[HISS] Cl_O defect in a-In-Ga-O (In/Ga = 1/2), O site, first-shell Ga at 1.88, 1.94, 2.03 and 2.07 Å in the undefected cell (remark: a learned potential made the glass; not checked against measurements; one site in one model; includes a lasting rearrangement of the glass): Fermi level, counted upwards from the conduction band minimum, at which the ion takes two electrons and parts into a neutral O vacancy and a distant ion (charge +1) = -0.24 eV
[LAK on r2SCAN geometries] amorphous Ga-Zn-O with Ga:Zn = 1:1, H atom (of a hydroxyl; nearest O at 0.976 and 2.14 Å; its O has Zn at 1.92 Å (which has 4 O), Zn at 2.11 Å (4 O), Zn at 2.21 Å (4 O)) at interstitial H (charge +1; as a hydroxyl; nearest metals Zn at 2.4 Å, Zn at 2.4 Å, Zn at 2.4 Å, Zn at 2.7 Å and Ga at 2.7 Å) (remark: such values missed their lab check, which had only other elements; a learned potential made the glass): ²H NMR quadrupolar coupling parameter C_Q = 0.266 MHz, quadrupolar asymmetry = 0.06